Calculated properties

MgSiO3(100) slab (#12), 15.6 Å film
functional: PBE+D3(BJ)
ionization energy: 6.53 eV

chalcopyrite CuGaSe2(110) slab, 17.7 Å film
functional: r²SCAN
ionization energy: 5.20 eV

HfSSe, freestanding sheet
functional: HSEsol
remark: doubtful
ionization energy: 6.41 eV

MgZnO2(110) slab (#123), 8.5 Å film
functional: PBEsol
ionization energy: 4.57 eV

zircon-type ZrSiO4(100) slab, 9.9 Å film
functional: PBE0@PBE
ionization energy: 9.10 eV

Sn2GeSe6 (#12), freestanding sheet, 1 layer
functional: revTPSS
ionization energy: 5.89 eV

ZnHgSTe(11-20) slab (#156), 6.5 Å film
functional: PBE
ionization energy: 5.63 eV

Ge2BiSbTe5(010) slab (#8), 6.2 Å film
functional: PBE
ionization energy: 4.63 eV

Si2N2O(110) slab (#36), 9.4 Å film
functional: PBEsol
ionization energy: 6.73 eV

stishovite (SiO2), (001) facet, 8.0 Å film
functional: LDA
ionization energy: 6.94 eV
measured: SiO2 (amorphous): ionisation energy = 9.4 eV

InSbSTe2 (#160), freestanding sheet, 2 layers
functional: HSE06@PBE
remark: doubtful
ionization energy: 5.99 eV

SnSiGe2(11-20) slab (#156), 8.2 Å film, hydrogen-capped
functional: PBEsol
ionization energy: 4.66 eV

GaBP2(100) slab (#115), 15.8 Å film
functional: LDA
ionization energy: 4.79 eV

SiC(10-10) slab (#194), 4.9 Å film
functional: LDA
ionization energy: 5.93 eV
measured: SiC (cubic, F-43m): ionisation energy = 7 eV (photoemission threshold)

Mg2AsI(11-20) slab (#160), 8.8 Å film
functional: PBE+D3(BJ)
ionization energy: 5.24 eV

LiGdSe2(11-20) slab (#166), 4.1 Å film
functional: PBEsol
ionization energy: 5.43 eV